## (101)-oriented alpha-cristobalite SiO$_{2}$ with 4.9 Q3 Si-OH surface sites per nm², band of the Si-O stretch of OH bonded to Si (mixed with the bend of OH bonded to Si; motion of the slab's own bonds; the lower in wavenumber of 2 such; 2 modes per cell) at the reacting site after the step O-H* + MoOCl4 → O-MoOCl3* + HCl, lateral cell size 1.6 nm²
PBEsol results
remark: not checked against measurements; the product may have lower forms; less sure, as it couples to atoms that were held
I$_{IR}$ per cell (E ⊥ surface): 58 km/mol

## otherwise hydrogen-terminated Si(110) surface, band of the bend of SiH bonded to two Cl and Ge (the lower in wavenumber of 2 such; one mode per cell) at the reacting site after the step SiHCl3(g) → SiHCl2* + Cl* (at two bonded surface atoms (bare Ge and bare Ge)), lateral cell size 1.3 nm²
PBEsol results
remark: not checked against measurements; the product may have lower forms; rough, from few k-points
per-cell infrared absorption intensity summed over x and y in the surface plane: 99 km/mol

## (0001) surface of β-Si$_{3}$N$_{4}$ bearing 6.0 NH$_{2}$ and 6.0 NH per square nanometer, band of the Si-N stretch of NH bonded to Ru and Si (one mode per cell) at the reacting site after the step N-H* + RuCp2 → N-Ru(C5H5)* + CpH, lateral cell size 1.5 nm²
HSE06-D3(BJ) results
remark: not checked against measurements; the product may have lower forms
I$_{IR}$ per cell (E ⊥ surface): 47 km/mol